DFT results

ωB97X-D3(BJ) predicts that the ligand-exchange pathway from InCl$_3$ + Al(C$_2$H$_5$)$_3$ to In(C$_2$H$_5$)Cl$_2$ + Al(C$_2$H$_5$)$_2$Cl in the gas phase has an In–Cl interatomic distance for the bond that reacts in the first reactant of 2.28 Å, a Mayer bond order in reactant 1 of the In–Cl bond involved in the reaction of 1.06, an In partial charge in the first reactant (Hirshfeld scheme) of 0.67 e, a d(Al–C) of the reacting bond in the second reactant of 1.96 Å, a MBO of the reacting Al–C bond in reactant 2 of 1.03 and a Hirshfeld partial charge on the Al atom of the second reactant of 0.57 e.
ωB97X-D3(BJ) gives gaseous InCl2(OtBu)⁻ (doublet, anion of: (tert-butoxo)dichloroindium) a center–ligand internuclear distance R(In–Cl) of 2.446 Å, an indium–oxygen distance of 2.048 Å, a Cl–In–Cl valence angle of 106 deg, a smallest Cl–In–O bond angle of 107 deg and a largest ∠Cl–In–O of 110 deg.
ωB97X-D3(BJ) gives gaseous InCl2(NiPr2) (name: dichloro(diisopropylamido)indium) a center–ligand internuclear distance R(In–Cl) of 2.309 Å, an indium–nitrogen distance of 1.988 Å, a Cl–In–Cl valence angle of 110 deg, a smallest Cl–In–N bond angle of 122 deg and a largest ∠Cl–In–N of 129 deg.